Computed values

amorphous SiO2 with 4.1 OH/nm², tricarbonyl(trimethylenemethane)ruthenium adsorbed on a full inhibitor layer of (3-aminopropyl)triethoxysilane (bound by APTES + H* → SiC7H18NO2* + C2H6O; 1.4 per nm²), less one molecule per cell,, 1.45 nm² cell
functional: transition-state theory on r²SCAN+rVV10
remark: not checked against measurements; one patch of a glass that a learned potential made; the slab has a lower form; with estimated vibrations
Arrhenius activation energy of molecular desorption at 250 °C: 0.67 eV
log10 of the attempt frequency for molecular desorption in s⁻¹ at 250 °C: 17.6
log10 of the molecular desorption rate constant in s⁻¹ at 150 °C: 9.5
log10 of the molecular desorption rate constant in s⁻¹ at 250 °C: 11.1
log10 of the molecular desorption rate constant in s⁻¹ at 350 °C: 12.1